## diamond cubic Si (Fd-3m), Cl on Si's site, in its lowest form at each charge
DD-r²SCAN results
algebraically smallest eigenvalue of Pij, the elastic dipole tensor, in the 0 charge state (positive if the crystal expands): 5.9 eV
P2 (q = 0), elastic dipole tensor eigenvalue with P1 ≤ P2 ≤ P3 (positive for expansion): 6.4 eV
maximum eigenvalue of the elastic dipole tensor Pij for q = 0 (positive = expansive): 10.9 eV

## o-HfO₂ (Pca2₁, #29), H interstitial complexed with F on the O site (Hᵢ–F_O), most stable configuration of each charge state
DD-r²SCAN results
remark: the pair may not be bound; not checked against measurements
algebraically smallest eigenvalue of Pij, the elastic dipole tensor, in the +2 charge state with EF at the valence-band edge (positive if the crystal expands): -2.0 eV
elastic dipole P_mid (intermediate eigenvalue, positive for outward expansion of the crystal), charge +2, EF = VBM: 5.6 eV
largest principal value of the elastic dipole tensor in charge state +2 with the Fermi level at the VBM (positive for lattice expansion): 7.2 eV